According to GGA-PBEsol, MgZrCuZn (F-43m) has a formation energy of -0.21 eV per atom.